Calculated properties

| crystal | symmetry | theory | result | measured |
|---|---|---|---|---|
| FrNO2 | P3121, trigonal | r2SCAN meta-GGA | m*_DOS (electrons) 11 m_0; electron effective density of states (Nc) at 300 K 8.8e+20 per cm³; energy offset of the second conduction band from the first 0.07 eV; hole effective mass m_h* 5.2 m_0; hole density-of-states effective mass 5.1 m_0; effective density of states in the valence band at 300 K 2.9e+20 per cm³ | - |
| SeZn | P42/mnm, tetragonal | r2SCAN meta-GGA | m*_DOS (electrons) 0.14 m_0; electron effective density of states (Nc) at 300 K 1.3e+18 per cm³; energy offset of the second conduction band from the first 1.19 eV; hole effective mass m_h* 1.1 m_0; hole density-of-states effective mass 2.0 m_0; effective density of states in the valence band at 300 K 7e+19 per cm³ | SeZn (zincblende, F-43m): hole mass = 0.6 m_e |
| MgMn12O24Zn6 | P1, triclinic | r2SCAN+U | m*_DOS (electrons) 2.5 m_0; electron effective density of states (Nc) at 300 K 9.9e+19 per cm³; energy difference from the first conduction band to the next with the same spin 0.24 eV; energy of the opposite-spin conduction band minimum above the CBM 0.13 eV; hole effective mass m_h* 3.0 m_0; hole density-of-states effective mass 3.5 m_0 | - |
| Cs2HgSnCl6 | Fm-3m | r2SCAN+rVV10 | m*_DOS (electrons) 0.64 m_0; electron effective density of states (Nc) at 300 K 1.3e+19 per cm³; energy offset of the second conduction band from the first 3.64 eV; hole effective mass m_h* 0.49 m_0; hole density-of-states effective mass 3.6 m_0; effective density of states in the valence band at 300 K 1.7e+20 per cm³ | - |